Relaxed structures from a DFT study of interstitial O near the interface of amorphous ZrO2 on amorphous Al2O3

They can include metastable forms and reference structures, such as a clean host or a free molecule. Learned potentials proposed many of the starting structures, and made any amorphous part.

A periodic cell (Al52O159Zr40, charge +1, net moment 1 μB), relaxed in r2SCAN:
251
Lattice="11 0 0 0 11 0 0 0 23.5601" pbc="T T T"
O 0.692 4.498 0.125
Zr 0.013 6.545 0.145
Al 3.271 7.125 0.068
Zr 4.609 2.248 0.411
Zr 1.102 9.45 0.357
O 9.596 3.086 0.5
O 3.714 5.4 0.54
O 7.064 7.226 0.522
O 2.304 0.137 0.569
Zr 8.114 1.789 0.805
O 10.082 8.271 1.042
Zr 4.463 9.977 1.025
Zr 8.029 8.883 1.053
O 1.65 7.541 1.257
O 4.36 7.766 1.406
O 8.569 10.929 1.431
O 7.433 4.961 1.587
O 0.83 1.919 1.653
O 6.297 9.792 1.739
Zr 5.345 5.781 1.858
O 4.348 1.066 1.985
O 4.992 3.664 1.991
Zr 10.983 3.784 2.137
O 10.21 5.843 2.107
O 0.768 9.785 2.38
O 6.972 1.631 2.606
O 3.343 9.867 2.721
Zr 2.067 0.576 2.754
O 1.614 4.291 3.037
Zr 10.658 8.022 3.039
O 8.489 8.926 3.116
Zr 2.974 7.922 3.239
Zr 8.282 5.322 3.389
O 3.939 6.139 3.367
O 6.64 6.682 3.373
Zr 7.412 10.774 3.384
Zr 5.169 2.391 3.581
O 9.477 3.563 3.56
O 1.271 7.012 3.874
O 3.291 1.579 4.107
O 6.932 3.912 4.215
O 9.026 0.673 4.27
O 9.393 6.94 4.386
O 0.964 0.723 4.461
O 6.071 9.594 4.462
Zr 2.619 5.007 4.566
O 4.379 3.922 4.675
Zr 7.452 7.933 4.872
O 10.94 8.939 4.935
Zr 8.345 2.484 5.027
O 6.449 1.469 5.19
O 3.423 8.366 5.179
Zr 10.421 10.785 5.537
O 1.783 3.403 5.622
O 7.525 5.964 5.699
O 8.541 9.542 5.723
Zr 5.803 4.769 5.948
Zr 2.333 1.426 5.951
O 1.546 5.923 6.14
Zr 10.841 7.128 6.061
Zr 4.775 9.487 6.113
O 4.125 0.466 6.346
O 10.044 1.966 6.294
O 10.151 5.13 6.278
O 4.122 5.901 6.469
O 6.469 8.298 6.649
O 7.66 3.439 6.719
O 1.324 10.854 6.774
O 4.84 3.282 7.166
Zr 0.714 4.106 7.189
Zr 5.804 1.47 7.407
O 1.058 8.113 7.415
Zr 8.467 5.21 7.543
Zr 2.83 6.949 7.612
Zr 7.815 9.668 7.598
O 9.973 10.449 7.611
O 7.811 0.788 7.679
O 9.384 7.259 7.672
O 5.819 10.37 7.829
O 1.616 2.321 7.923
O 6.4 5.369 7.951
O 3.728 8.795 7.977
Zr 9.596 1.579 8.263
O 10.002 3.72 8.442
O 1.514 5.461 8.509
Zr 0.838 9.892 8.451
Zr 5.064 4.285 8.968
O 4.143 1.061 9.06
O 6.233 2.589 9.169
O 4.011 6.19 9.449
O 0.07 0.732 9.544
O 8.457 9.219 9.488
Zr 4.404 10.025 9.514
O 8.578 5.568 9.593
O 3.21 3.717 9.729
Zr 2.274 1.791 9.815
O 2.28 10.477 9.839
Zr 9.49 7.406 9.884
O 8.975 2.13 10.149
O 1.987 7.51 10.069
O 0.103 8.695 10.079
O 6.306 0.11 10.164
O 5.886 8.549 10.172
Zr 2.073 5.334 10.446
O 0.868 3.668 10.632
Zr 9.615 4.031 10.619
Zr 5.598 1.963 11.018
O 5.562 4.124 11.06
O 10.711 6.024 11.064
Zr 4.718 7.181 11.104
O 3.651 8.876 11.332
Zr 7.413 9.596 11.262
O 5.549 10.813 11.411
Zr 10.229 0.874 11.482
O 3.691 1.794 11.499
O 8.553 7.852 11.634
Zr 1.563 8.977 11.631
O 1.312 1.432 11.795
O 8.277 0.318 11.974
O 8.292 4.429 12.143
O 3.208 6.075 12.093
O 6.313 6.523 12.221
O 10.216 2.756 12.284
Al 6.581 4.755 12.298
O 10.968 10.11 12.313
Al 0.925 3.184 12.385
Al 10.808 6.272 12.849
Al 2.768 1.257 12.939
O 6.496 2.168 12.861
O 1.131 7.486 13.015
O 0.768 4.815 13.182
Al 7.652 7.325 13.176
O 7.046 9.058 13.214
O 2.153 10.464 13.385
Al 8.139 1.367 13.506
O 2.242 2.914 13.578
O 9.169 6.282 13.686
O 4.266 0.655 13.814
Al 2.774 6.621 13.784
O 9.855 0.768 13.856
O 6.666 4.62 14.059
O 3.583 8.21 14.122
Al 0.344 10.69 14.079
Al 8.451 4.554 14.18
Al 5.64 1.583 14.341
Al 3.616 10.027 14.44
O 8.663 2.823 14.47
O 4.417 5.88 14.575
O 7.031 0.502 14.674
Al 6.879 9.739 14.844
Al 1.558 4.102 14.854
O 6.815 7.273 14.925
O 0.883 1.196 15.086
Al 10.247 2.128 15.098
O 1.993 5.848 15.239
Al 4.946 7.544 15.164
Al 5.42 4.64 15.292
O 5.214 9.493 15.421
O 10.828 9.64 15.396
O 5.225 2.839 15.528
O 10.845 3.854 15.457
O 8.231 9.195 15.839
O 8.45 5.204 15.975
O 3.076 10.794 15.951
Al 8.206 7.333 16.121
Al 2.207 1.337 16.237
O 2.399 3.196 16.181
O 9.981 7.091 16.39
O 9.65 1.225 16.505
Al 10.251 5.195 16.61
Al 9.335 10.425 16.555
Al 0.068 8.457 16.688
O 4.332 7.341 16.82
O 5.852 4.894 17.048
Al 2.283 6.258 16.99
Al 4.346 10.32 17.188
Al 5.501 2.422 17.305
O 1.639 7.923 17.334
O 5.298 0.749 17.427
O 7.247 2.851 17.509
Al 7.643 4.652 17.497
O 0.731 5.502 17.523
Al 8.506 1.659 17.746
O 7.349 7.163 17.683
O 10.356 9.694 17.818
O 8.024 10.978 17.807
O 2.482 1.541 17.942
Al 2.534 3.387 17.972
Al 5.603 7.624 17.994
O 9.588 4.371 18.107
O 3.195 5.18 18.081
O 5.54 9.35 18.187
O 2.974 10.072 18.391
O 4.405 3.162 18.579
Al 4.906 4.976 18.634
Al 2.131 8.657 18.876
Al 6.895 10.229 18.895
O 1.153 3.54 19.131
Al 0.141 5.043 19.204
O 7.599 5.105 19.238
O 9.106 2.06 19.323
O 5.305 6.586 19.358
Al 10.682 10.374 19.425
Al 2.666 0.501 19.452
Al 7.994 6.947 19.458
O 0.839 0.632 19.738
O 9.725 6.847 19.65
O 7.652 8.834 19.701
Al 8.8 3.838 19.775
O 0.678 8.984 19.842
O 1.117 6.236 20.151
O 3.047 7.91 20.153
O 6.678 0.419 20.267
Al 0.972 2.305 20.386
O 5.33 4.43 20.449
O 2.726 1.995 20.476
Al 3.959 3.207 20.574
Al 10.998 7.544 20.59
O 9.428 10.783 20.568
Al 8.238 1.276 20.715
O 10.245 4.239 20.73
O 3.728 10.626 20.757
Al 2.68 6.302 20.991
O 7.827 3.046 21.07
Al 5.692 6.077 21.18
O 7.25 6.94 21.182
O 2.964 4.519 21.336
Al 5.254 0.28 21.439
Al 7.225 8.681 21.404
Al 3.945 8.871 21.378
O 5.046 2.218 21.59
O 5.642 9.357 21.703
Al 6.355 3.46 21.842
O 4.301 6.948 21.938
O 0.408 2.395 22.088
O 0.042 8.062 22.295
Al 9.495 10.614 22.317
O 8.422 0.991 22.49
Al 10.312 3.843 22.533
O 6.336 5.064 22.607
O 1.925 6.343 22.644
O 8.378 9.274 22.598
O 9.38 5.493 22.934
O 3.083 8.919 23.032
Al 2.459 4.537 23.103
O 0.028 10.949 23.075
O 5.081 0.35 23.219
O 2.724 2.764 23.429
Al 1.239 1.518 23.478
O 6.558 2.699 23.505
Al 7.716 5.69 23.513

A periodic cell (Al52O159Zr40, charge +1, net moment 1 μB), relaxed in r2SCAN:
251
Lattice="11 0 0 0 11 0 0 0 23.5601" pbc="T T T"
Al 3.278 7.12 0.048
O 0.699 4.495 0.127
Zr 0.02 6.542 0.142
Zr 4.61 2.251 0.41
Zr 1.109 9.447 0.357
O 9.602 3.085 0.499
O 3.719 5.394 0.527
O 7.083 7.222 0.519
O 2.306 0.137 0.566
Zr 8.116 1.796 0.8
O 10.102 8.268 1.049
Zr 4.474 9.975 1.004
Zr 8.046 8.873 1.056
O 1.674 7.534 1.232
O 4.374 7.76 1.381
O 8.577 10.935 1.433
O 7.44 4.951 1.578
O 0.833 1.914 1.657
O 6.31 9.787 1.717
Zr 5.346 5.779 1.851
O 4.361 1.071 1.985
O 4.997 3.669 1.988
Zr 10.99 3.783 2.145
O 10.214 5.841 2.107
O 0.788 9.764 2.389
O 6.982 1.647 2.605
O 3.358 9.871 2.691
Zr 2.072 0.572 2.754
O 1.611 4.286 3.055
Zr 10.666 8.005 3.054
O 8.504 8.929 3.118
Zr 2.975 7.917 3.186
O 3.94 6.132 3.348
Zr 8.278 5.32 3.378
O 6.653 6.68 3.366
Zr 7.421 10.782 3.353
Zr 5.161 2.403 3.579
O 9.481 3.56 3.567
O 1.289 6.993 3.841
O 3.262 1.618 4.087
O 6.939 3.929 4.227
O 9.01 0.658 4.307
O 9.387 6.931 4.395
O 6.104 9.606 4.442
O 0.972 0.705 4.481
Zr 2.61 5.036 4.577
O 4.376 3.932 4.676
Zr 7.453 7.942 4.877
O 10.96 8.927 4.948
Zr 8.345 2.491 5.04
O 3.438 8.39 5.099
O 6.439 1.497 5.186
O 1.793 3.424 5.645
Zr 10.422 10.771 5.553
O 7.485 5.989 5.744
O 8.574 9.492 5.759
Zr 2.333 1.436 5.953
Zr 5.781 4.773 5.965
Zr 10.786 7.149 6.109
Zr 4.763 9.482 6.066
O 4.147 0.456 6.242
O 1.507 5.944 6.153
O 10.049 1.983 6.298
O 10.108 5.159 6.311
O 4.091 5.917 6.431
O 6.449 8.33 6.644
O 7.631 3.441 6.732
O 1.336 10.867 6.812
O 4.811 3.281 7.178
Zr 0.682 4.123 7.193
Zr 5.795 1.472 7.348
O 1.025 8.102 7.457
O 7.821 0.786 7.634
Zr 8.422 5.219 7.572
Zr 2.82 6.931 7.625
Zr 7.805 9.661 7.622
O 9.973 10.44 7.624
O 9.318 7.305 7.703
O 5.813 10.41 7.847
O 1.536 2.344 7.928
O 3.69 8.796 7.878
O 6.355 5.335 7.996
Zr 9.595 1.576 8.261
O 9.965 3.728 8.445
O 1.482 5.473 8.536
Zr 0.831 9.878 8.469
O 3.97 1.035 8.837
Zr 5.031 4.229 9.012
O 6.169 2.476 9.194
O 3.964 6.151 9.436
Zr 4.362 10.07 9.388
O 0.057 0.714 9.56
O 8.565 5.579 9.613
O 8.404 9.308 9.558
Zr 2.255 1.781 9.777
O 3.177 3.696 9.802
Zr 9.448 7.435 9.916
O 5.831 8.463 9.945
O 2.268 10.403 9.893
O 8.965 2.135 10.145
O 2.045 7.582 10.119
O 0.114 8.681 10.121
Zr 2.06 5.376 10.464
O 0.832 3.701 10.622
Zr 9.627 4.043 10.614
O 5.852 10.964 10.593
Zr 5.67 1.893 11.077
O 5.585 4.125 11.062
O 10.701 6.044 11.062
Zr 4.824 7.175 11.098
Zr 7.214 9.594 11.264
O 3.752 1.635 11.434
O 3.799 9.083 11.395
Zr 10.165 0.876 11.482
O 8.491 7.827 11.6
Zr 1.512 9.022 11.699
O 1.32 1.433 11.763
O 8.185 0.351 11.941
O 3.222 6.192 12.089
O 8.31 4.405 12.162
O 6.368 6.511 12.22
O 10.222 2.742 12.286
Al 6.605 4.745 12.304
O 4.947 8.994 12.321
O 10.929 10.102 12.33
Al 0.934 3.172 12.354
Al 10.804 6.262 12.845
Al 2.782 1.244 12.899
O 6.472 2.157 12.93
O 1.092 7.498 13.024
O 0.801 4.817 13.149
Al 7.693 7.336 13.19
O 7.252 9.102 13.263
O 2.146 10.457 13.356
Al 8.104 1.343 13.53
O 2.268 2.908 13.536
O 9.181 6.276 13.689
O 4.253 0.666 13.824
O 9.824 0.752 13.846
Al 2.751 6.627 13.807
O 6.671 4.628 14.065
Al 0.323 10.697 14.089
Al 8.455 4.543 14.186
O 3.409 8.2 14.309
Al 5.617 1.567 14.408
Al 3.623 10.007 14.42
O 8.649 2.808 14.477
O 4.42 5.896 14.567
O 7.017 0.489 14.719
Al 1.564 4.082 14.832
O 6.812 7.299 14.927
Al 6.902 9.717 14.877
O 0.874 1.2 15.06
Al 10.234 2.127 15.085
O 1.987 5.814 15.24
Al 4.905 7.561 15.181
Al 5.425 4.66 15.295
O 10.837 3.857 15.424
O 5.214 9.474 15.39
O 10.819 9.647 15.404
O 5.215 2.864 15.546
O 8.229 9.19 15.908
O 3.07 10.785 15.933
O 8.449 5.203 15.976
Al 8.203 7.332 16.134
Al 2.204 1.325 16.22
O 2.387 3.178 16.166
O 9.982 7.087 16.387
O 9.659 1.229 16.506
Al 10.251 5.192 16.601
Al 9.338 10.43 16.579
Al 0.068 8.455 16.687
O 4.341 7.331 16.847
Al 2.276 6.249 16.984
O 5.857 4.899 17.055
Al 4.339 10.32 17.175
Al 5.504 2.432 17.31
O 1.634 7.912 17.334
O 5.29 0.756 17.373
O 7.25 2.855 17.523
Al 7.647 4.66 17.508
O 0.728 5.489 17.517
O 7.355 7.147 17.697
Al 8.521 1.674 17.751
O 10.367 9.691 17.827
O 8.038 10.995 17.828
O 2.477 1.53 17.929
Al 2.528 3.375 17.959
Al 5.614 7.628 18.006
O 9.586 4.366 18.101
O 3.191 5.168 18.069
O 5.554 9.361 18.17
O 2.977 10.067 18.383
O 4.401 3.157 18.579
Al 4.9 4.981 18.63
Al 2.136 8.65 18.869
Al 6.909 10.225 18.899
O 1.152 3.532 19.123
Al 0.146 5.038 19.2
O 9.123 2.062 19.331
O 7.61 5.104 19.252
Al 2.667 0.497 19.444
O 5.308 6.585 19.365
Al 10.69 10.367 19.434
Al 8.002 6.941 19.468
O 0.843 0.628 19.739
O 9.733 6.847 19.651
O 7.652 8.828 19.705
Al 8.808 3.837 19.78
O 0.691 8.981 19.848
O 1.126 6.235 20.136
O 3.057 7.907 20.143
O 6.682 0.42 20.263
Al 0.975 2.301 20.383
O 5.334 4.427 20.442
O 2.729 1.991 20.467
Al 3.962 3.203 20.562
Al 0.009 7.54 20.589
O 9.432 10.777 20.57
Al 8.244 1.275 20.714
O 10.255 4.242 20.73
O 3.736 10.624 20.744
Al 2.688 6.297 20.98
O 7.832 3.043 21.071
Al 5.698 6.073 21.177
O 7.257 6.939 21.19
O 2.967 4.514 21.325
Al 5.256 0.284 21.432
Al 7.228 8.679 21.412
Al 3.95 8.871 21.369
O 5.049 2.216 21.58
O 5.646 9.357 21.706
Al 6.355 3.458 21.834
O 4.305 6.945 21.932
O 0.411 2.392 22.087
O 0.045 8.057 22.294
Al 9.499 10.613 22.319
O 8.424 0.988 22.489
Al 10.32 3.842 22.533
O 6.34 5.061 22.602
O 1.927 6.335 22.628
O 8.385 9.272 22.601
O 9.388 5.49 22.93
O 3.087 8.92 23.018
Al 2.462 4.534 23.092
O 0.03 10.945 23.079
O 5.081 0.358 23.21
O 2.725 2.761 23.424
Al 1.24 1.516 23.479
O 6.558 2.699 23.499
Al 7.723 5.684 23.506

A periodic cell (Al52O159Zr40, charge +1, net moment 1 μB), relaxed in r2SCAN:
251
Lattice="11 0 0 0 11 0 0 0 23.5601" pbc="T T T"
O 0.692 4.492 0.134
Al 3.292 7.113 0.074
Zr 0.01 6.541 0.155
Zr 4.611 2.231 0.407
Zr 1.098 9.447 0.359
O 9.598 3.079 0.512
O 7.045 7.228 0.519
O 2.304 0.126 0.57
O 3.723 5.387 0.551
Zr 8.114 1.771 0.802
O 10.065 8.265 1.035
Zr 8.014 8.893 1.055
Zr 4.466 9.966 1.051
O 1.617 7.542 1.314
O 4.356 7.749 1.43
O 8.578 10.912 1.415
O 7.438 4.964 1.57
O 0.84 1.914 1.655
O 6.294 9.794 1.769
Zr 5.361 5.759 1.854
O 4.322 1.042 1.985
O 4.999 3.637 1.997
Zr 0.002 3.772 2.136
O 10.208 5.835 2.11
O 0.737 9.819 2.373
O 6.96 1.587 2.578
O 3.324 9.832 2.749
Zr 2.078 0.568 2.752
Zr 10.657 8.052 3.021
O 1.63 4.281 3.051
O 8.502 8.918 3.11
Zr 2.987 7.888 3.273
Zr 8.317 5.329 3.356
O 3.95 6.103 3.371
O 6.66 6.676 3.369
Zr 7.444 10.761 3.443
Zr 5.196 2.334 3.565
O 9.504 3.582 3.563
O 1.249 7.056 3.944
O 3.32 1.539 4.126
O 9.102 0.727 4.165
O 6.961 3.897 4.188
O 9.41 6.948 4.38
O 6.053 9.536 4.44
O 0.992 0.745 4.466
Zr 2.687 4.928 4.574
O 4.424 3.85 4.69
Zr 7.476 7.922 4.854
O 10.909 8.967 4.935
Zr 8.369 2.482 5
O 6.519 1.406 5.14
O 3.459 8.288 5.24
Zr 10.423 10.829 5.498
O 8.466 9.692 5.634
O 1.806 3.376 5.662
O 7.548 5.961 5.688
Zr 5.881 4.692 5.932
Zr 2.367 1.401 5.966
Zr 10.94 7.15 6.009
O 1.626 5.882 6.133
Zr 4.823 9.467 6.122
O 10.039 1.946 6.268
O 10.223 5.183 6.296
O 4.178 0.429 6.359
O 4.201 5.838 6.393
O 7.71 3.471 6.693
O 6.532 8.298 6.653
O 1.351 10.84 6.766
O 4.899 3.244 7.185
Zr 0.757 4.139 7.227
O 1.132 8.101 7.397
Zr 5.807 1.416 7.489
Zr 8.511 5.266 7.509
Zr 2.95 6.932 7.481
O 9.378 7.375 7.62
Zr 7.877 9.653 7.579
O 9.984 10.439 7.561
O 7.828 0.785 7.696
O 1.584 2.315 7.942
O 3.794 8.745 7.918
O 5.873 10.327 7.927
O 6.433 5.353 7.959
Zr 9.613 1.588 8.245
O 10.026 3.739 8.408
Zr 0.817 9.88 8.434
O 1.495 5.598 8.563
O 4.19 1.065 9.023
Zr 5.125 4.264 8.974
O 6.277 2.541 9.227
O 3.93 6.154 9.376
O 0.023 0.688 9.545
O 8.634 5.631 9.538
O 8.535 9.32 9.528
Zr 4.373 9.986 9.506
O 3.245 3.646 9.717
O 2.278 10.578 9.712
Zr 2.241 1.727 9.816
Zr 9.572 7.44 9.878
O 8.992 2.165 10.107
O 0.364 8.533 10.077
O 5.869 8.51 10.182
Zr 2.155 5.203 10.403
O 0.901 3.619 10.6
Zr 9.597 4.066 10.591
O 5.865 10.927 10.74
O 3.3 8.583 10.811
Zr 5.555 1.874 11.02
O 5.5 4.186 11.047
O 10.732 5.985 11.034
Zr 4.756 7.11 11.071
Zr 7.403 9.632 11.225
Zr 10.164 0.923 11.473
O 3.659 1.628 11.501
O 8.597 7.814 11.566
O 1.258 1.43 11.806
Zr 1.483 9.01 11.764
O 8.199 0.416 11.913
O 8.257 4.386 12.072
O 3.1 6.136 12.053
O 6.398 6.5 12.165
O 10.191 2.8 12.266
Al 6.571 4.741 12.282
O 10.867 10.124 12.293
Al 0.893 3.198 12.374
Al 10.76 6.236 12.814
O 4.519 9.636 12.805
O 6.38 2.155 12.883
O 4.981 8.405 12.874
Al 2.697 1.285 12.979
O 1.021 7.491 13.004
Al 7.692 7.332 13.142
O 0.733 4.816 13.183
O 7.349 9.128 13.216
O 2.074 10.471 13.359
Al 8.046 1.367 13.505
O 2.216 2.956 13.544
O 9.146 6.238 13.656
O 9.787 0.787 13.833
Al 2.69 6.611 13.823
O 4.077 0.826 14.017
O 6.65 4.65 14.045
Al 0.264 10.715 14.078
Al 8.421 4.561 14.21
Al 5.559 1.611 14.409
Al 3.549 10.02 14.448
O 8.602 2.824 14.454
O 4.395 5.933 14.509
O 3.187 8.193 14.467
O 6.949 0.486 14.662
Al 6.869 9.699 14.841
Al 1.516 4.073 14.86
O 6.809 7.345 14.894
O 0.848 1.213 15.049
Al 10.191 2.138 15.083
Al 4.832 7.612 15.131
Al 5.406 4.713 15.285
O 1.96 5.784 15.257
O 5.175 9.478 15.404
O 10.769 9.663 15.393
O 5.222 2.926 15.55
O 10.791 3.854 15.452
O 8.187 9.218 15.914
O 8.421 5.212 15.981
O 2.971 10.712 15.989
Al 8.175 7.364 16.125
Al 2.186 1.302 16.225
O 2.356 3.161 16.175
O 9.958 7.106 16.37
O 9.611 1.238 16.496
Al 10.223 5.209 16.613
Al 9.304 10.439 16.582
Al 0.055 8.473 16.676
O 4.33 7.316 16.827
Al 2.257 6.261 16.988
O 5.836 4.938 17.056
Al 4.313 10.305 17.168
O 5.24 0.768 17.311
Al 5.475 2.441 17.297
O 1.611 7.921 17.35
O 7.22 2.87 17.536
Al 7.615 4.679 17.514
O 0.698 5.512 17.532
O 7.345 7.15 17.695
O 8.011 0.004 17.843
Al 8.487 1.684 17.755
O 10.351 9.707 17.821
O 2.451 1.522 17.94
Al 2.506 3.366 17.962
Al 5.597 7.623 17.986
O 9.559 4.379 18.111
O 3.161 5.169 18.073
O 5.541 9.36 18.17
O 2.985 10.06 18.428
O 4.381 3.162 18.577
Al 4.871 4.989 18.626
Al 2.119 8.652 18.885
Al 6.896 10.211 18.908
O 1.13 3.537 19.128
Al 0.123 5.045 19.21
O 9.107 2.063 19.33
O 7.584 5.111 19.263
O 5.287 6.593 19.364
Al 10.672 10.372 19.431
Al 2.649 0.496 19.46
Al 7.987 6.94 19.47
O 9.717 6.841 19.663
O 7.644 8.819 19.712
O 0.825 0.628 19.756
Al 8.784 3.837 19.78
O 0.664 8.981 19.85
O 1.101 6.224 20.176
O 3.023 7.906 20.176
O 6.659 0.412 20.27
Al 0.955 2.306 20.386
O 5.31 4.427 20.445
O 2.712 1.998 20.472
Al 3.943 3.207 20.572
Al 10.99 7.542 20.6
O 9.412 10.774 20.568
Al 8.226 1.27 20.71
O 10.229 4.231 20.739
O 3.704 10.628 20.79
Al 2.666 6.299 21.01
O 7.804 3.035 21.062
Al 5.681 6.072 21.174
O 7.244 6.932 21.201
O 2.951 4.517 21.349
Al 5.242 0.271 21.448
Al 7.213 8.672 21.415
Al 3.929 8.87 21.39
O 5.025 2.214 21.602
O 5.63 9.349 21.702
Al 6.34 3.453 21.842
O 4.296 6.942 21.95
O 0.406 2.395 22.096
O 0.05 8.06 22.307
Al 9.491 10.61 22.318
O 8.421 0.99 22.485
Al 10.307 3.837 22.541
O 6.322 5.056 22.606
O 8.371 9.271 22.599
O 1.929 6.344 22.676
O 9.38 5.493 22.938
Al 2.46 4.529 23.114
O 3.083 8.904 23.057
O 0.029 10.944 23.069
O 5.088 0.332 23.232
O 2.726 2.756 23.436
Al 1.24 1.509 23.476
O 6.556 2.69 23.503
Al 7.707 5.703 23.489
